Simulation summary

Formula  System  Functional  Remark  Singlet–triplet electronic energy gap (ES − ET) [eV]
gaseous TaF2⁺  triplet, cation of: tantalum difluoride  B2GP-PLYP-D3(BJ)//ωB97X-D3(BJ)  the singlet is spin-contaminated, so the true gap is probably about twice this  0.21
gaseous RuEt⁺  triplet, rearranged, cation of: ethylruthenium  r2SCAN-D4//ωB97X-D3(BJ)  the singlet is spin-contaminated, so the true gap is probably about twice this  0.41